Calculated properties

fcc Zr, W at a substitutional site, 1 in 27 | LDA | density of states within about 0.4 eV of the Fermi energy 1.513 states/eV per atom
Rh$_{3}$Ir$_{2}$ (0 1 0) (space group P2$_{1}$/m), 3.8 Å film | HISS+SOC | density of states within about 0.2 eV of the Fermi energy 0.929 states/eV per atom
TcNa$_{2}$I$_{6}$ (space group R$\bar{3}$), nanosheet, 1 layer | HSE06 (remark: doubtful: it includes the strain energy of another functional's geometry) | heat of formation -0.63 eV/atom
Ni$_{2}$CoMn (1 0 0) (space group I4/mmm), 3.5 Å film | N12 | electron work function 4.18 eV
GeSbTe$_{3}$ (space group R$\bar{3}$), nanosheet, 2 layers | optB86b-vdW | IP 4.90 eV
ordered Hf$_{0.4}$Zr$_{0.6}$N (space group I4/mmm), neutral vacancy on the Zr sublattice (site 1 of 2), 50-atom cell | HSE06 | density of states within about 0.4 eV of the Fermi energy 0.223 states/eV per atom
CoMoVTi (space group F$\bar{4}$3m) | r²SCAN | density of states within about 0.4 eV of the Fermi energy 0.725 states/eV per atom
Ti$_{2}$Si$_{3}$Nb$_{2}$C$_{7}$ (space group Cm), substitutional Ta on the Nb site (site 2 of 2), 1 in 6 | r²SCAN | energy of substitution -0.19 eV
VTaB$_{3}$ (0 0 1) (space group Cmcm), 7.6 Å film | PBEsol | electron work function 4.63 eV
Co$_{4}$RuZr$_{5}$ (1 1 0) (space group P4/mmm), 6.7 Å film | r²SCAN | electron work function 4.05 eV
In$_{2}$CdGeAs$_{4}$ (1 0 0) (space group I$\bar{4}$2m), 6.0 Å film | HSE06 | IP 5.16 eV
Pb$_{4}$SSe$_{2}$Te (space group R3m), neutral Se on the Te site, 32-atom cell, from the pure elements | SCAN+rVV10 (remark: doubtful: it includes the strain energy of another functional's geometry) | formation energy -0.34 eV